Simulation summary

Fe2PdAl2B2 (Cmmm), (100) surface, 4.3 Å film
functional: HISS
mean density of states in a window of roughly ±0.2 eV centred on E_F: 0.239 states/eV per atom
near-E_F spin polarization: 22.36 %
maximum site-projected spin moment: 2.788 μ_B

Ca3Ag2Zn2P4 (P-3m1), neutral Zn vacancy, 33-atom cell, from the pure elements
functional: LDA
remark: doubtful: it includes the strain energy of another functional's geometry
defect formation enthalpy ΔH_f: 1.6 eV

Rh3Ti2Mg (#123), neutral missing Mg atom, 24-atom supercell
functional: v2-sregTM
mean density of states in a window of roughly ±0.4 eV centred on E_F: 0.696 states/eV per atom

Zr3Ru2Si4 (C2/m), neutral H interstitial, 27-atom cell, from the pure elements
functional: r2SCAN
defect formation enthalpy ΔH_f: 0.2 eV

Sn2Si4CGe5 (#146)
functional: HSE06
calculated bandgap energy: 0.0 eV

SnNiMn(110) (#216), slab thickness = 8.2 Å
functional: HSE06
calculated bandgap energy: 0.0 eV

In7As3Sb4 (Cm), neutral In-on-As antisite (site 2 of 3), 42-atom cell
functional: r2SCAN
average nearest-neighbor outward relaxation at the defect site: 0.090 Å
maximum change in position of a host atom: 0.120 Å

PtCu2Al2 (P3m1), (11-20) surface, 8.1 Å film
functional: BLYP
calculated bandgap energy: 0.0 eV

Cu4FeS4 (#121)
functional: MACE-MPA-0 (machine-learned potential)
average volume per atom: 17 Å3/atom

TlInSe (C2/m), (100) surface, 21.6 Å film
functional: LDA
work function: 3.5 eV

Al4Pt4Sr3 (#121), Zn-on-Al substitution, 1 of 12 replaced
functional: HISS
mean density of states in a window of roughly ±0.4 eV centred on E_F: 0.352 states/eV per atom

Mo3As2P (#155)
functional: RPA@r2SCAN
heat of formation: -0.4 eV atom⁻¹

ZrCu2Te3(001) (#12), slab thickness = 14.3 Å
functional: PBEsol
E_surf: 0.4 J/m²

Co3Ti3Ge2Si (#189), Ru-on-Co substitution, 11.1% Ru-doped
functional: PBEsol
remark: doubtful
net spin magnetization integrated over the cell: 1.562 μ_B

Zr2TaSnSe8, sheet
functional: PBEsol
mean density of states in a window of roughly ±0.4 eV centred on E_F: 0.269 states/eV per atom

AlNaRb2H6 (#225), Sn-on-Al substitution, 1 of 4 replaced
functional: r2SCAN
remark: doubtful
net spin magnetization integrated over the cell: 0.481 μ_B
maximum site-projected spin moment: 0.051 μ_B

RuPdSrGe2 (#119), neutral missing Ru atom, 25-atom supercell, elemental reference states
functional: WC
remark: doubtful: it includes the strain energy of another functional's geometry
defect formation enthalpy ΔH_f: 1.0 eV

Nb3AgO8 (#8), S-on-O substitution (site 7 of 8), 1 of 24 replaced
functional: r2SCAN
substitution energy: 3.9 eV

GaNiIr2 (#225), Ru-on-Ir substitution, 1 of 16 replaced
functional: PBEsol
substitution energy: 0.1 eV

ScTiSnN (P63mc)
functional: HSEsol
mean density of states in a window of roughly ±0.2 eV centred on E_F: 0.374 states/eV per atom

TiSi4TaC6 (#156)
functional: HSE06
mean density of states in a window of roughly ±0.4 eV centred on E_F: 0.138 states/eV per atom

SrCuBi (R3m), (11-20) surface, 6.9 Å film
functional: r2SCAN
IP: 3.7 eV

InCu (#191)
functional: PET-OMAD-S (machine-learned potential)
heat of formation: 0.0 eV atom⁻¹

Sn7SiC4Ge4 (#8)
functional: LDA
mean density of states in a window of roughly ±0.4 eV centred on E_F: 0.099 states/eV per atom